First-principles data

ωB97X-D3(BJ) predicts that gaseous SnF4(CO) (name: carbonyltetrafluorotin) has a distance from the tin centre to a ligand fluorine atom of 1.887 angstrom, a R_Sn–C of 2.688 angstrom, a minimum C-Sn-F angle of 76 deg, a largest C–Sn–F bond angle of 180 deg, a smallest angle subtended at tin by two bonded fluorine atoms of 104 deg and a maximum bond angle θ(F-Sn-F) of 115 deg.
r2SCAN+rVV10 predicts that the antipolar Pbca phase of ZrO2 with 6.25% of the cations replaced by La, another 6.25% by Y and 3.12% of the O atoms removed for charge compensation (fully relaxed, single Zr28La2Y2O62 SQS) (remark: not checked against measurements) has a pseudocubic lattice parameter, shortest axis of 5.138 angstrom, a length of the middle pseudocubic axis of 5.149 angstrom and a maximum pseudocubic lattice parameter of 5.263 angstrom.
RPBE gives S-segregated Rh(111)/TiN(001) coincidence interface (A = 1.00 nm² per solute, coincidence lattice of 16:11 surface meshes, azimuthal rotation 4.3°, TiN strained by 2.4% and -0.8%) (remark: the same calculation in r2SCAN missed its lab check; an idealized interface, with no sites tried inside the TiN) a Rice-Wang strengthening energy per solute atom (positive = strengthening, negative = embrittling), solute remaining on the TiN surface of -0.66 eV.
r2SCAN with half a core hole gives an O atom (neighbours Zn at 1.93 Å (which has 4 O), Zn at 2.01 Å (4 O), In at 2.17 Å (5 O), In at 2.43 Å (5 O)) in underdense amorphous InGaZnO4 of density 5.53 g/cm³ (pristine structure from quench run 1, 1 eV line broadening, absolute energy scale set by the measured peak of ZnO) (remark: not checked against measurements; a learned potential made the glass) an O K-edge peak absorption cross section (single peak) of 1.10 Mb.
r2SCAN-D4//ωB97X-D3(BJ) predicts that the gas-phase ligand-exchange reaction TaCl5 + Al(CH3)3 → Ta(CH3)Cl4 + Al(CH3)2Cl (remark: not checked against measurements) has an enthalpy of reaction at 298 K of -40.3 kJ/mol.
hybrid DFT (HSE06) predicts that Ru_Ga in GaP (N↑ − N↓ equivalent to 0 μB at q = +1 and 1 μB at q = 0) (remark: such energies were too low in their lab check) has a vertical emission energy for radiative capture of an electron by the defect in charge state +1 of 1.22 eV, an optical ionization energy (vertical) for electron detrapping from charge 0 of 1.63 eV, a vertical emission energy for radiative hole capture at charge state 0 of 0.63 eV and a vertical valence-band-to-defect transition energy, initial charge +1 of 1.04 eV.
hybrid DFT (HSE06) predicts that the V_Ge–F_i center in Ge (N↑ − N↓ equivalent to 1 μB at q = 0 and 2 μB at q = -1) (remark: the spin is unsure; from an extrapolated curve; such barriers missed their lab check, and real ones can be far lower) has a classical e⁻ capture barrier (CCD curve crossing, q_initial = 0) of 0.31 eV and a classical barrier for hole capture at charge state -1 (configuration-coordinate diagram) of 0.19 eV.
RPBE//r2SCAN+rVV10 predicts that the reaction O-WF5* + H → O-WF4* + HF (ligand's removal by a hydrogen atom; following O-H* + WF6 → O-WF5* + HF; the grafted W is bonded to one O of the surface) on (101)-oriented alpha-cristobalite SiO2 with a silanol number of 4.9 OH/nm2 (all single silanols) (simulation cell of area 1.63 nm²) (remark: not checked against measurements) has an activation energy from the adsorbed state of 0.41 eV, a barrier height measured from the separated reactants of 0.42 eV and a reverse activation energy relative to the adsorbed products of 1.29 eV.
RPBE//rev-vdW-DF2 predicts that Si2Cl6(ads) → 2 SiCl3(ads) on Mo3Si(110) with Si termination (remark: only an estimate, as no saddle converged) has an apparent activation energy relative to the gas-phase reactant of 1.62 eV.
DFT (r2SCAN) gives the Au_Si–H_i center in Si (charge -1, C1 but nearly Cs symmetry, local vibrational mode: the only one, mainly a stretch of Au-H) an anharmonic fundamental frequency in the independent-mode approximation of 1823 cm^-1, an anharmonic wavenumber of the first overtone of 3540 cm^-1, an anharmonic v = 0 → 1 transition wavenumber on deuteration (H → D) of 1313 cm^-1, an anharmonic isotopic frequency ratio ν_H/νD of 1.388 and a relative anharmonic correction to the harmonic frequency of -5.2 %.
r2SCAN+rVV10 gives a gain peak (mostly the O-H stretch of weakly hydrogen-bonded OH bonded to two Al) in the infrared difference spectrum (after less before, reacting groups only, field normal to the surface, 20 cm-1 line width) of the step O-H* + SiH2Cl2 → O-SiH2Cl* + HCl on hydroxylated α-Al2O3(0001), with 15.3 bridging OH per nm² (1.4 nm² cell) (remark: not checked against measurements; the product may have lower forms) an infrared intensity per cell of a single line as high as the gain peak of 120 km/mol.
DFT (PBEsol) predicts that copper interstitial migration in rutile GeO2 [P42/mnm] (path: the lowest for long-range travel along one line, charge +2) (remark: the supercell may bias an open shell's anisotropy; not checked against measurements) has a biaxial strain sensitivity of the activation energy for migration, (001) plane, tension positive of -17 meV/% and a strain coefficient of the migration energy under uniaxial tension along [100] of -4 meV/%.
r2SCAN+rVV10 gives the etch step (*NH)2(*O)SiF + HF(g) + H2O(g) → (*NH)(*O)SiF2 + *NH2 + H2O(g) (HF breaking the Si-N back bond, with H2O as the proton's relay) on a-Si2N2O with coverages of 1.7 nm⁻² for NH2, 3.4 nm⁻² for OH and 3.4 nm⁻² for NH (Si site with initial bond lengths Si–F 1.59 Å, Si–O 1.64 Å, Si–N 1.69 and 1.71 Å, 1.71 Å bond cleaved, 1.18 nm² cell) (remark: not checked against measurements; its edge-sharing tetrahedra may be unusually reactive; one patch of a glass that a learned potential made; one site of one small amorphous model; the surface is metastable, as it has a lower form) a ΔE (separated reactants → separated products) of -1.37 eV, an energy of the adsorbed products relative to the separated reactants of -1.93 eV and a desorption energy of the gas-phase product of 0.56 eV.
r2SCAN+rVV10 gives the coincidence interface of Mo(110) with N-terminated WC-type TaN(0001) (coincidence-site match of 15:14 surface cells, θ = 0.4°, TaN strain 1.4%, -0.7%) (remark: not checked against measurements; an idealized interface) a W_sep for cleavage within the Mo, interfacial Mo layer left on the interface of 6.61 J/m^2.
ωB97X-D3(BJ) predicts that gaseous CrMe2⁻ (sextet, anion of: dimethylchromium) has a zero-point vibrational energy of 1.782 eV.
PBE0-D3(BJ)/SMD//B3LYP-D4 with 12 explicit outer waters predicts that the formation of the [Sb(C6H4O2)(OH)2]⁻ anion by H⁺ release from aqueous [Sb(C6H4O2)(OH)(H2O)] (ligand, in any protonation state: catecholate) (remark: the same calculation in ωB97M-V/SMD missed its lab check; the method's mean absolute error on like measurements is 2.2 log units) has a pK_a at 25 °C of 4.6.
hybrid DFT (HSE06) gives one Cl atom replacing one O atom in amorphous In-Ga oxide (In:Ga atomic ratio 1:2) (Ga–O bond distances of 1.87, 1.88 and 2.04 Å at this oxygen site before the defect is introduced) (remark: a learned potential made the glass; not checked against measurements; one site in one model) a (1+/1-) transition level below the conduction band of -0.75 eV.
DFT (r2SCAN) gives an In atom (bonded to 6 O; 3.73 Å from the defect) at an O vacancy holding one H (charge +1; as H on metal; the missing O was bonded to 4 In; nearest metals In at 2.1 Å, In at 2.1 Å, In at 2.4 Å, In at 2.5 Å and In at 3.6 Å) in amorphous In-Zn oxide (In:Zn = 1:1) (remark: such values missed their lab check, which had only other elements; a learned potential made the glass) an indium-115 quadrupolar coupling C_Q of 159 MHz and a η (EFG) of 0.87.
r2SCAN+rVV10 on rescaled rev-vdW-DF2 geometries gives Ga-doped Mo(111) (one substitutional dopant, site 0.7 Å below the surface) (remark: the same calculation in rev-vdW-DF2 missed its lab check on pure metals) a substitution energy of Ga for Mo (Ga referenced to gas-phase GaH3 minus 3/2 H2, Mo to solid Mo) of -2.45 eV and an E_seg (vs. equivalent site 5.2 Å deep, negative when this site is preferred) of -1.19 eV.
hybrid DFT (HSE06) gives MoP2 [Cmc21] (structure optimized with r2SCAN, axes chosen so that b > c > a) a Sharvin conductance per unit area through the (111) plane of 0.118 ×10¹⁵ S/m².
r2SCAN+rVV10 + harmonic transition-state theory on rescaled rev-vdW-DF2 geometries and vibrations gives outward hopping of atomic carbon at the Si-terminated C54-type TiSi2(111) surface (axes a < b < c, 1.5 C atoms/nm², from its most stable site up to 2.15 Å deep to that on the surface) (remark: not checked against measurements; the clean surface is partly reconstructed; a host atom moved far off its site) a decadic logarithm of the 200 °C rate coefficient in s⁻¹ of 6.0, a decadic logarithm of the 300 °C rate coefficient in s⁻¹ of 7.2 and a decadic logarithm of the 400 °C rate coefficient in s⁻¹ of 8.1.
harmonic transition-state theory on r2SCAN+rVV10//rev-vdW-DF2 predicts that H loss from SiH3Cl* to form SiH2Cl* and H* on the Si-terminated (112) facet of tetragonal-phase MoSi2 already carrying 16.9 Si adatoms per nm² (A = 1.24 nm²) (remark: the same calculation in rev-vdW-DF2 missed its lab check on clean surfaces' barriers; the layer has a lower arrangement that the search missed; the surface itself rearranges; counts from the reactant's rearranged layer) has a reactive sticking coefficient at 300 °C (log10) of -3.3.
r2SCAN on r2SCAN+rVV10 geometries predicts that a C atom (in C6H18HfN3; bonded to 3 H and N; one of 6 alike) of the adsorbed product of the step O-H* + Hf(NMe2)4 → O-Hf(NMe2)3* + HNMe2 on hydroxylated β-Ga2O3(010) at a terminal OH coverage of 5.8 nm⁻² and a bridging OH coverage of 5.8 nm⁻² (areal coverage of 0.73 per square nanometer) (remark: the product may have lower forms) has a ground-state partial charge on C from Bader analysis of 0.37 e, a C Bader charge (core-hole state, incl. hole charge) of -0.76 e, a gain in QTAIM electron population of the adsorbate due to the core hole (exaggerates the charge transfer) of 0.15 and a spread of the C 1s initial-state shifts across like atoms (highest minus lowest) of 0.59 eV.
harmonic transition-state theory on rev-vdW-DF2 predicts that the reaction Al(acac)(CH3)* → Al(CH3)* + acac* on Al/Ir-terminated IrAl(110) (acac: acetylacetonate) (remark: this method missed its lab check on barriers; the saddle has no imaginary mode on a rigid slab; the surface itself rearranges; DFT didn't follow the whole path) has a log₁₀ of the forward rate constant kf (s⁻¹) at 200 °C of -0.7, a log₁₀ of the forward rate constant kf (s⁻¹) at 300 °C of 1.8, a log₁₀ of the forward rate constant kf (s⁻¹) at 400 °C of 3.5 and a log10 of the reverse reaction rate per site in s⁻¹ at unit coverages and 300 °C of 7.2.